DFT results

Formula & Symmetry & Case & Functional & Remark & Result \\
\hline
Pd3Te10Zr2 & P-1, triclinic & neutral Te vacancy (site 5 of 5), 30-site supercell & r2SCAN+D3(BJ) & doubtful: the average over energy may be far from the value at the Fermi level itself, and can even change the other way & N(E) within ~0.4 eV of E_F 0.428 states/eV per atom \\
Ta2Pd4Au3 & C2/m & (001) surface, 16.3 Å film & PBEsol & - & E_surf 1.86 J/m^2 \\
MgNSc2 & P63/mmc, hexagonal & (11-20) surface plane, 4.8 Å slab & HSE06 & - & calculated energy gap 0.00 eV \\
Sr2Ni4MgZn5 & Cmmm & - & PBEsol & - & mean atomic volume 16.6 Å3/atom \\
La4PdRh3 & Cm, monoclinic & - & r2SCAN & - & bulk elastic modulus 78 GPa \\
Pd3PtW2 & - & (110)-cut slab, roughly 9 angstroms thick, using the ordered phase's crystallographic axes, outermost palladium atoms replaced by nickel & HSE06 & - & calculated energy gap 0.00 eV \\
CaLa2O6Zr & P21/c, monoclinic & - & MACE-MPA-0 (machine-learned potential) & without LO-TO splitting & top zone-centre optical mode 622 cm^-1 \\
AsSe2 & C2/m, monoclinic & - & r2SCAN+D3(BJ) & - & mean atomic volume 25.5 Å3/atom \\
CsS2Tb & R-3m, rhombohedral & (11-20) surface plane, 4.1 Å slab & HSE06 & - & largest on-site spin moment 5.916 μ_B \\
TiIrCoAl & P4mm & Cu substituting for Ir, 1 in 8 & PET-OMat-S (machine-learned potential) & - & energy of substitution 1.39 eV \\
Nb8CN3 & P-3m1 & Cl substituting for N (site 2 of 2), 1 in 12 & HSE06 & - & N(E) within ~0.4 eV of E_F 0.356 states/eV per atom \\
SrCa2MgAu4 & R-3m & - & PET-OMAD-S (machine-learned potential) & - & G_H 10.47 GPa; E_VRH 29.22 GPa; elastic stiffness c11 82.01 GPa; elastic stiffness c12 44.74 GPa; elastic stiffness c13 33.65 GPa; elastic stiffness c33 50.03 GPa \\
Si4C & Imm2 & neutral Cu interstitial, 30-atom cell & r2SCAN+rVV10 & - & N(E) within ~0.4 eV of E_F 0.115 states/eV per atom \\
Bi2SbScSe6 & - & As at the Se position (site 2 of 6) in a sheet, site fraction 1/24 & PBEsol & doubtful & electron work function 5.76 eV \\
As2Np & P4/nmm, tetragonal & - & SCAN+rVV10 & - & net magnetization 0.99 Bohr magnetons per atom \\
Ti6SiC2 & P-6 & - & WC & doubtful: it includes the strain energy of another functional's geometry & E_mix (ref. Ti2Si and Ti2C, both P-62m) -19.51 meV/atom \\
Hf3ZrS5Te3 & Pm & neutral Hf vacancy (4-fold site), 24-atom cell & BEEF-vdW & - & net μ_spin per cell 0.001 μ_B; largest on-site spin moment 0.000 μ_B \\
Se3YZr & P21/m, monoclinic & - & LDA & doubtful: it includes the strain energy of another functional's geometry & E_form -1.61 eV atom⁻¹ \\
GeRh5Sc6 & Immm, orthorhombic & (001) surface plane, 20.5 Å slab & BEEF-vdW & doubtful: it includes the strain energy of another functional's geometry & E_surf 1.53 J/m^2 \\
Co5MnZn2 & I4/mmm, tetragonal & (100) surface plane, 8.0 Å slab & PBEsol & - & electron work function 4.91 eV \\
VPdTe4 & - & Fe substituting for V in a sheet, 1 in 6 & PBEsol & - & N(E) within ~0.4 eV of E_F 0.621 states/eV per atom; near-E_F spin polarization 3.87 %; largest on-site spin moment 1.099 μ_B \\
AuCu5 & Cmmm, orthorhombic & neutral Cu vacancy (site 2 of 3), 36-atom cell, Au-rich growth conditions & PBEsol & - & E_form 1.06 eV \\
C2HfNTi2 & I4mm, tetragonal & (110) surface plane, 8.8 Å slab & r2SCAN+SOC & - & electron work function 3.59 eV \\
Si2Ti & C2/c, monoclinic & - & r2SCAN+SOC & - & N(E) within ~0.4 eV of E_F 0.264 states/eV per atom \\
AsSbSc2 & P63/mmc, hexagonal & Bi at the Sb position, site fraction 1/8 & HISS & doubtful & N(E) within ~0.4 eV of E_F 0.106 states/eV per atom \\
Al3PtTa2 & P63/mmc, hexagonal & (10-10) surface plane, 4.5 Å slab & PBEsol & - & calculated energy gap 0.00 eV \\
K3Na3Pt3SbTe5 & Cm, monoclinic & close dopant pair & TM & doubtful: it includes the strain energy of another functional's geometry & E(pair) − E(isolated defects) -0.209 eV \\
Ir5Mo2Pt & Amm2, orthorhombic & neutral Pt-on-Ir antisite defect (site 3 of 3), pure-element reservoirs, 32-atom supercell & PET-OMAD-S (machine-learned potential) & - & E_form 0.21 eV \\
Ti3Te & Pm-3m & (111) surface, 11.8 Å film & PBEsol & - & N(E) within ~0.2 eV of E_F 1.079 states/eV per atom \\
Al4C5Zr2 & C2/m, monoclinic & Sc at the Zr position, site fraction 1/6 & r2SCAN & - & length of lattice vector a 5.790 angstrom; b 3.342 angstrom; c-axis length 13.78 angstrom; average distance from the dopant site to its 6 nearest neighbors 2.386 angstrom; atomic volume change ΔΩ/Ω_0 -0.108 % \\
AuAsTe & Pnma & (110) surface, 8.5 Å film & r2SCAN & - & N(E) within ~0.2 eV of E_F 0.419 states/eV per atom \\
Zr2PdAl & P4/mmm & Hf substituting for Zr, 1 in 16 & r2SCAN & - & N(E) within ~0.4 eV of E_F 0.721 states/eV per atom \\